EuNi4B (P6/mmm): theory against experiment

Lattice constant a. Calculations give 5.115 Å with PBE+U. Experiment gives 4.989 Å (298 K).

Lattice constant c. Calculations give 6.849 Å with PBE+U. In the lab it is 6.947 Å (298 K).